Simulation summary

Calculations on InB3P2Sb2 in P-4m2, #115 with GGA-PBEsol yield a ΘD (elastic) of 445.3 K.
Calculations on Zn3Hf in Pm-3m, #221 with GGA-PBEsol yield a ΘD (elastic) of 297.5 K.
With HSE, we obtain for Y3MgN in Pmmm, #47 a ΘD (elastic) of 343.1 K.
Calculations on Al2CO in P-4m2, #115 with GGA-PBEsol yield a ΘD (elastic) of 813.3 K.
With SG4, we obtain for BiBa2I in R-3m, #166 a ΘD (elastic) of 133.6 K.
With PET-OMat-S (machine-learned potential), we obtain for InGa3Sb4 in Pmm2 a ΘD (elastic) of 222.9 K.
With PET-OMat-S (machine-learned potential), we obtain for B5N3PAs in Imm2, #44 a ΘD (elastic) of 1036 K.
With LDA, we obtain for hexagonal MgB2 a ΘD (elastic) of 1064 K. In the lab, MgB2 (P6/mmm) shows a Debye temperature of 965 K (polycrystal, calorimetric).
With SevenNet-l3i5 (machine-learned potential), we obtain for In4AsBi3 in Pmm2 a ΘD (elastic) of 134.1 K.
Calculations on In2Ga3P4Sb in Imm2, #44 with GGA-PBEsol yield a ΘD (elastic) of 318.8 K.
With vdW-DF3-opt2, we obtain for Ag4I3Cl in Pm-3m, #221 a ΘD (elastic) of 153.3 K.
With GGA-PBEsol, we obtain for Rb2PoBr6 in I4/m, #87 a ΘD (elastic) of 96.12 K.
Calculations on GaAgCd2Te4 in I-42m, #121 with GGA-PBEsol yield a ΘD (elastic) of 172.1 K.
Calculations on Ni2MgO3 in C2/m, #12 with GGA-PBEsol yield a ΘD (elastic) of 645.1 K.
Calculations on MgSrZn2O4 in I-42m with GGA-PBEsol yield a ΘD (elastic) of 383.0 K.
Calculations on Ga3InSb2As2 in Amm2, #38 with GGA-PBEsol yield a ΘD (elastic) of 259.8 K.